PBEsol predicts that a neutral sulfur vacancy (VS) (site 1 of 3) in a sheet of ordered PtS1.5Se0.5 (pure-element reservoirs, 36-atom supercell) has a formation energy of 2.0 eV.
vdW-DF3-opt2 gives neutral antimony on the calcium site (SbCa) in CaScSb (#139) (pure-element reservoirs, 30-atom supercell) (remark: doubtful: it includes the strain energy of another functional's geometry) a formation energy of 1.2 eV.
r²SCAN-L predicts that neutral rhodium on the lanthanum site (RhLa) in LaYRh4Si4 (#123) (pure-element reservoirs, 40-atom supercell) (remark: doubtful: it includes the strain energy of another functional's geometry) has a formation energy of 2.8 eV.
HSE06 gives a neutral Ge-on-Se antisite (site 3 of 5) in Ge8SSe7 (Cm) (32-atom cell, from the pure elements) (remark: doubtful: it includes the strain energy of another functional's geometry) a formation energy of 2.3 eV.